First-principles data

compound, symmetry, case, method, remark, calculated electronic band gap [eV]
CaV2O6, C2/m, on the r2SCAN structure, HSE06, it relaxed far from the starting structure, 4.5